With ωB97X-D3(BJ), we obtain for an intermediate of the gas-phase ligand exchange Co(Me-amd)2 + SiH2Cl2 → Co(Me-amd)Cl + SiH2ClN(C(CH3)(NCH3))(CH3) (quartet, with both the old and the new bonds; Me-amd: N,N'-dimethylacetamidinate) a Co-N distance (bond that the reaction breaks) of 1.98 Å, a Co-N Mayer bond order (bond that the reaction breaks) of 0.59, a Si-Cl distance (bond that the reaction breaks) of 2.12 Å, a Si-Cl Mayer bond order (bond that the reaction breaks) of 0.95, a Co-Cl distance (bond that the reaction forms) of 2.62 Å and a Co-Cl Mayer bond order (bond that the reaction forms) of 0.27. Calculations on an intermediate of the gas-phase ligand exchange Co(Me-amd)2 + AlCl3 → Co(Me-amd)Cl + Al(Me-amd)Cl2 (quartet, with both the old and the new bonds; Me-amd: N,N'-dimethylacetamidinate) with ωB97X-D3(BJ) yield a Co-N distance (bond that the reaction breaks) of 2.02 Å, a Co-N Mayer bond order (bond that the reaction breaks) of 0.55, a Al-Cl distance (bond that the reaction breaks) of 2.17 Å, a Al-Cl Mayer bond order (bond that the reaction breaks) of 0.91, a Co-Cl distance (bond that the reaction forms) of 2.52 Å and a Co-Cl Mayer bond order (bond that the reaction forms) of 0.33.